compound  symmetry  system  functional  theoretical electronic band gap [eV]
Al₂CO (aluminium monoxycarbide)  R-3m, No. 166  +0.75% biaxial strain parallel to (10-10)  evGW0@PBEsol  1.90
Sc3Pt2Al  Immm  -1% biaxial strain in the (001) plane  HSE  0.00
MnAgF6  R-3  -  r2SCAN+rVV10  0.00
S1 Se2 Te1 Zn4  C2/m, No. 12  -  HSE  0.00